monoclinic ZrO2 (P21/c), Al on Zr's site next to Ca on Zr's site | HSE06 (remark: the host may rearrange around Al_Zr–Ca_Zr(-1)) | net spin moment (charge -1): 0 μB
Si2N2O (Cmc21), vacancy of Si next to interstitial H | HSE06 | net spin moment (charge -2): 1 μB
zinc-blende InP (F-43m), N on P's site next to interstitial H | HSE06 | net spin moment (charge +1): 0 μB | net spin moment (charge 0): 1 μB
monoclinic HfO2 (P21/c), pair made of a Ca atom occupying a Hf lattice site and a Ti atom occupying a Hf lattice site | HSE06 (remark: the host may rearrange around Ca_Hf–Ti_Hf(+2)) | net spin moment (charge +2): 2 μB
α-Ge, pair made of a substitutional As atom and a substitutional Sb atom | HSE06 | net spin moment (charge +2): 0 μB | net spin moment (charge 0): 0 μB
4H-SiC (P63mc), As on Si's site next to Ga on Si's site | HSE06 | net spin moment (charge 0): 0 μB
hexagonal La2O3 (P-3m1), pair made of a Ge atom occupying a La lattice site and a Hf atom occupying a La lattice site | HSE06 (remark: the host may rearrange around Ge_La–Hf_La(0)) | net spin moment (charge 0): 0 μB
β-Ga2O3 (C2/m), Al on Ga's site next to Cl on O's site | HSE06 | net spin moment (charge +1): 0 μB
2H-MoS2 (P63/mmc), pair made of a Ti atom occupying a Mo lattice site and the S vacancy | HSE06 (remark: another spin is within 0.1 eV) | net spin moment (charge 0): 0 μB
2H-AlN, pair made of a Ca atom occupying an Al lattice site and a Sc atom occupying an Al lattice site | HSE06 | net spin moment (charge +1): 2 μB | net spin moment (charge 0): 1 μB | net spin moment (charge -1): 0 μB
corundum (Al2O3), pair made of a Ca atom occupying an Al lattice site and the Al vacancy | HSE06 (remark: Ca_Al–v_Al(-4) may not be converged; Ca_Al–v_Al can rearrange into a lower defect) | net spin moment (charge -4): 0 μB
anatase (TiO2), pair made of a F atom occupying an O lattice site and a N atom occupying an O lattice site | HSE06 (remark: F_O–N_O(+8) may not be converged) | net spin moment (charge +8): 0 μB